- TbFeCl in R$\bar{3}$m: DFT (r2SCAN) (remark: 4f moments left out; the magnetic order is undecided) maximum local magnetic moment 1.73 μB, saturation magnetization 0.20 T, magnitude of the spin polarization at the Fermi level 65 %, FM stabilisation energy against the most favourable competing order 0.0 meV per magnetic atom
- La$_{12}$Co$_5$In in Immm: DFT (r2SCAN) maximum local magnetic moment 1.56 μB, saturation magnetization 0.02 T, magnitude of the spin polarization at the Fermi level 3 %
- Tl2MoCl6 in I4/mmm: DFT (r2SCAN) maximum local magnetic moment 1.33 μB, saturation magnetization 0.00 T, FM stabilisation energy against the most favourable competing order -7 meV per magnetic atom
- Y$_2$Hf$_2$N$_3$ in R$\bar{3}$m: DFT (r2SCAN) (remark: the magnetic order is undecided) maximum local magnetic moment 0.07 μB, saturation magnetization 0.06 T, magnitude of the spin polarization at the Fermi level 9 %
- MnNi$_5$ in Cmmm: DFT (r2SCAN) maximum local magnetic moment 3.53 μB, saturation magnetization 1.24 T, magnitude of the spin polarization at the Fermi level 50 %, FM stabilisation energy against the most favourable competing order 53.7 meV per magnetic atom
- AcFe$_2$H$_6$ in P6/mmm: DFT (r2SCAN) maximum local magnetic moment 2.11 μB, saturation magnetization 0.00 T, magnitude of the spin polarization at the Fermi level 0.00 %, FM stabilisation energy against the most favourable competing order -27 meV per magnetic atom
- Th6Mn23 in Fm-3m: DFT (r2SCAN) maximum local magnetic moment 3.82 μB, saturation magnetization 0.65 T, magnitude of the spin polarization at the Fermi level 2 %, FM stabilisation energy against the most favourable competing order -238 meV per magnetic atom
- Mn$_4$Fe$_2$Ga$_3$ in P$\bar{3}$m1: DFT (r2SCAN) maximum local magnetic moment 3.48 μB, saturation magnetization 1.80 T, magnitude of the spin polarization at the Fermi level 35 %, FM stabilisation energy against the most favourable competing order 19.7 meV per magnetic atom
- Fe7Ni5 in P4/mmm: DFT (r2SCAN) maximum local magnetic moment 2.95 μB, saturation magnetization 1.98 T, magnitude of the spin polarization at the Fermi level 58 %, FM stabilisation energy against the most favourable competing order 20 meV per magnetic atom
- Ba$_3$Ru$_2$O$_7$ in I4/mmm: DFT (r2SCAN) (remark: the magnetic order is undecided) maximum local magnetic moment 1.14 μB, saturation magnetization 0.28 T, magnitude of the spin polarization at the Fermi level 77 %, FM stabilisation energy against the most favourable competing order 1 meV per magnetic atom
- Rb$_2$CrSe$_3$ in Cmcm: r²SCAN+U maximum local magnetic moment 2.60 μB, saturation magnetization 0.12 T, magnitude of the spin polarization at the Fermi level 99 %, FM stabilisation energy against the most favourable competing order 19 meV per magnetic atom
- Ca2VO4 in Pbam: r²SCAN+U (remark: the magnetic order is undecided) maximum local magnetic moment 0.80 μB, saturation magnetization 0.14 T, FM stabilisation energy against the most favourable competing order 0.0 meV per magnetic atom
- SrV4O9 in P4/n: hybrid DFT (HSE06) maximum local magnetic moment 0.68 μB, saturation magnetization 0.00 T, FM stabilisation energy against the most favourable competing order -7 meV per magnetic atom
- Nd5Ru2O12 in C2/m: DFT (r2SCAN) (remark: 4f moments left out) maximum local magnetic moment 1.34 μB, saturation magnetization 0.00 T, FM stabilisation energy against the most favourable competing order -21 meV per magnetic atom
- Fe5Ni2 in I4/mmm: DFT (r2SCAN) (remark: the magnetic order is undecided) maximum local magnetic moment 2.97 μB, saturation magnetization 2.19 T, magnitude of the spin polarization at the Fermi level 67 %, FM stabilisation energy against the most favourable competing order 3 meV per magnetic atom
- Ta$_3$V$_7$Si$_6$ in P$\bar{6}$2m: DFT (r2SCAN) maximum local magnetic moment 1.13 μB, saturation magnetization 0.17 T, magnitude of the spin polarization at the Fermi level 13 %, FM stabilisation energy against the most favourable competing order 11 meV per magnetic atom
- Sr$_3$FeO$_6$ in P2$_1$/c: DFT (r2SCAN) (remark: the magnetic order is undecided) maximum local magnetic moment 2.35 μB, saturation magnetization 0.33 T
- La$_{15}$Ni$_8$O$_{32}$ in Cm: DFT (r2SCAN) (remark: the magnetic order is undecided) maximum local magnetic moment 1.48 μB, saturation magnetization 0.14 T, magnitude of the spin polarization at the Fermi level 100 %, FM stabilisation energy against the most favourable competing order -8 meV per magnetic atom
- CrCoIr$_2$ in Pmm2: DFT (r2SCAN) (remark: the magnetic order is undecided) maximum local magnetic moment 2.24 μB, saturation magnetization 0.07 T, magnitude of the spin polarization at the Fermi level 40 %
- Nd$_2$Fe$_{15}$Co$_2$ in R$\bar{3}$m: DFT (r2SCAN) (remark: 4f moments left out) maximum local magnetic moment 2.86 μB, saturation magnetization 1.84 T, magnitude of the spin polarization at the Fermi level 53 %, FM stabilisation energy against the most favourable competing order 171 meV per magnetic atom
- Fe7Ni3 in C2/m: DFT (r2SCAN) maximum local magnetic moment 2.99 μB, saturation magnetization 2.23 T, magnitude of the spin polarization at the Fermi level 60 %, FM stabilisation energy against the most favourable competing order 77 meV per magnetic atom [experiment: Fe0.7Ni0.3 (alloy, fcc, Fm-3m): saturation moment per atom = 1.16 μB (powder, 5 K, 5 μm single-crystal particles, magnetization curve extrapolation)]
- D023 MnPd$_3$: DFT (r2SCAN) maximum local magnetic moment 4.20 μB, saturation magnetization 0.00 T, magnitude of the spin polarization at the Fermi level 0.00 %, FM stabilisation energy against the most favourable competing order -35 meV per magnetic atom [experiment: ordered moment = 4.1 μB (long-period Cu3Au-type superlattice, powder, for Mn, neutron diffraction)]
- K$_2$LiMnH$_6$ in Fm$\bar{3}$m: DFT (r2SCAN) maximum local magnetic moment 1.69 μB, saturation magnetization 0.20 T
- Mg$_2$GaCr$_3$S$_8$ in R$\bar{3}$m: DFT (r2SCAN) maximum local magnetic moment 2.78 μB, saturation magnetization 0.00 T, FM stabilisation energy against the most favourable competing order -9 meV per magnetic atom